Computed values

| Crystal | System | Theory | Remark | Initial-state Zn 1s binding-energy shift (relative to its element's mean in the defect-free film) [eV] | Initial-state Zn 1s binding-energy shift (relative to the same atom without the defect) [eV] |
|---|---|---|---|---|---|
| amorphous ternary oxide containing indium and zinc in a mole ratio of 1 to 2 | Zn atom (bonded to 4 O; 3.19 Å from the defect) at interstitial H (charge -1; as a hydroxyl; nearest metals Zn at 2.5 Å, Zn at 2.5 Å, Zn at 2.7 Å, In at 2.9 Å and Zn at 3.1 Å) | r2SCAN | not checked against measurements; a learned potential made the glass; it may ionize in a larger cell; metals trap two of the electrons, and in HSE06 such forms are almost never as stable as charge +1; includes a lasting rearrangement of the glass; without the cell's charged background, about 0.2 eV higher per unit of positive charge; with the core hole its sign may differ | 0.01 | -0.11 |
| amorphous InGaZnO4 (cooled at 270 K/ps) | Zn atom (bonded to 3 O and 1 H; to 4 O without the defect; 1.78 Å from the defect) at an O vacancy holding two H (charge 0; as two H on metals; the missing O was bonded to 1 In, 1 Ga and 2 Zn; nearest metals Ga at 1.8 Å, Zn at 2.0 Å, In at 2.2 Å, Zn at 2.3 Å and In at 3.6 Å) | r2SCAN | not checked against measurements; a learned potential made the glass; with the core hole its sign may differ | 0.65 | 0.32 |
| amorphous phase of In-Ga-Zn-O with 1:3:6 cation stoichiometry | Zn atom (bonded to 4 O; to 5 O without the defect; 3.16 Å from the defect) at interstitial H (charge +1; as a hydroxyl; nearest metals Ga at 2.4 Å, Zn at 2.4 Å, Ga at 2.6 Å, In at 2.9 Å and Ga at 3.1 Å) | r2SCAN | not checked against measurements; a learned potential made the glass; without the cell's charged background, about 0.2 eV higher per unit of positive charge; with the core hole its sign may differ | 0.03 | 0.47 |
| amorphous ternary oxide containing indium and zinc in a mole ratio of 1 to 3 | Zn atom (with a share of the trapped electrons; neighbours O at 1.98, 1.99 and 2.06 Å; nearest metal Zn at 2.51 Å; 1.91 Å from the defect) at an O vacancy (charge 0; the missing O was bonded to 4 Zn; nearest metals Zn at 1.5 Å, Zn at 1.9 Å, Zn at 2.2 Å, Zn at 2.3 Å and Zn at 3.3 Å) | r2SCAN | not checked against measurements; a learned potential made the glass; includes a lasting rearrangement of the glass; with the core hole its sign may differ | 0.72 | 0.84 |
| amorphous In-Ga-Zn oxide (In:Ga:Zn = 1:1:2) | Zn atom (bonded to 4 O; to 5 O without the defect; 2.42 Å from the defect) at an O vacancy holding two H (charge +2; as one H on metal and a hydroxyl; the missing O was bonded to 1 In, 1 Ga and 2 Zn; nearest metals In at 2.0 Å, Zn at 2.2 Å, Zn at 2.4 Å, Ga at 2.6 Å and Zn at 3.5 Å) | r2SCAN | not checked against measurements; a learned potential made the glass; includes a lasting rearrangement of the glass; without the cell's charged background, about 0.2 eV higher per unit of positive charge; with the core hole its sign may differ | 0.01 | -0.20 |
| amorphous phase of In-Ga-Zn-O with 3:1:2 cation stoichiometry | Zn atom (bonded to 5 O; to 4 O without the defect; 3.78 Å from the defect) at interstitial H (charge -1; as H on metal; nearest metals Ga at 1.6 Å, Zn at 2.1 Å, In at 3.1 Å, Zn at 3.2 Å and In at 3.3 Å) | r2SCAN | not checked against measurements; a learned potential made the glass; usually not the lowest form at this charge; includes a lasting rearrangement of the glass; without the cell's charged background, about 0.2 eV higher per unit of positive charge; with the core hole its sign may differ | 0.27 | -0.47 |
| amorphous phase of In-Ga-Zn-O with 5:1:6 cation stoichiometry | Zn atom (bonded to 4 O; 3.48 Å from the defect) at an O vacancy holding one H (charge +1; as H on metal; the missing O was bonded to 1 In, 1 Ga and 2 Zn; nearest metals Ga at 1.8 Å, Zn at 2.0 Å, In at 2.1 Å, Zn at 2.7 Å and Zn at 3.0 Å) | r2SCAN | not checked against measurements; a learned potential made the glass; without the cell's charged background, about 0.2 eV higher per unit of positive charge; with the core hole its sign may differ | -0.03 | 0.09 |
| amorphous phase of In-Ga-Zn-O with 1:3:2 cation stoichiometry | Zn atom (bonded to 4 O; 3.77 Å from the defect) (the higher in shift of 2 such) at an O vacancy holding two H (charge 0; as two H on metals; the missing O was bonded to 2 Ga and 1 Zn; nearest metals Ga at 1.7 Å, Zn at 2.0 Å, Ga at 2.0 Å, Ga at 3.1 Å and In at 3.4 Å) | r2SCAN | not checked against measurements; a learned potential made the glass; with the core hole its sign may differ | 0.39 | 0.04 |
| amorphous phase of In-Ga-Zn-O with 5:1:3 cation stoichiometry | Zn atom (bonded to 4 O; 3.90 Å from the defect) at an O vacancy holding two H (charge +2; as one H on metal and a hydroxyl; the missing O was bonded to 3 In and 1 Zn; nearest metals In at 2.0 Å, In at 2.5 Å, In at 2.6 Å, Zn at 2.6 Å and In at 3.6 Å) | r2SCAN | not checked against measurements; a learned potential made the glass; without the cell's charged background, about 0.2 eV higher per unit of positive charge; with the core hole its sign may differ | 0.14 | 0.06 |
| amorphous phase of In-Ga-Zn-O with 4:2:3 cation stoichiometry | Zn atom (bonded to 4 O; 3.89 Å from the defect) at an O vacancy (charge 0; the missing O was bonded to 3 In and 1 Zn; nearest metals In at 1.8 Å, Zn at 1.8 Å, In at 2.5 Å, In at 3.1 Å and Zn at 3.6 Å) | r2SCAN | not checked against measurements; a learned potential made the glass; with the core hole its sign may differ | 0.33 | -0.03 |